Formula  Symmetry  System  Functional  γ_surf [J m⁻²]
GeSeS  I212121  (112) surface  r²SCAN+rVV10  0.5